DFT results

When Al₃NiW₂ (R3̄m) is calculated with PET-OMat-S (machine-learned potential), the bulk modulus is 176 GPa.